Calculated properties

We ran RPBE on a lone Al adatom on stepped Cu(111) at the B step (triangular microfacet) (remark: the same calculation in r2SCAN+rVV10 missed its lab check on metal adatoms; the adatom is metastable, as it's lower once it enters or rearranges the surface) and found that its adsorption energy at the base of the step, with respect to an isolated atom (negative means binding) is -3.462 eV.

We ran r2SCAN+rVV10 on a lone Mo adatom on stepped Ir(111) at the B step (triangular microfacet) (remark: this method missed its lab check on metal adatoms; the program warned about an electronic state) and found that its adsorption energy at the base of the step, with respect to an isolated atom (negative means binding) is -5.899 eV.

When a single Rh adatom at an A step (with a square microfacet) of Ru(0001) is calculated with DFT (PBEsol) (remark: the same calculation in r2SCAN+rVV10 missed its lab check on metal adatoms), the adsorption energy at the base of the step, with respect to an isolated atom (negative means binding) is -6.878 eV.

We ran DFT (PBEsol) on a single Pt adatom at a close-packed step on vicinal Mo(110) (remark: the same calculation in r2SCAN+rVV10 missed its lab check on metal adatoms) and found that its adsorption energy at the base of the step, with respect to an isolated atom (negative means binding) is -7.334 eV.

We ran RPBE on a single Cu adatom at an A step (with a square microfacet) of Rh(111) (remark: the same calculation in r2SCAN+rVV10 missed its lab check on metal adatoms) and found that its adsorption energy at the base of the step, with respect to an isolated atom (negative means binding) is -3.253 eV.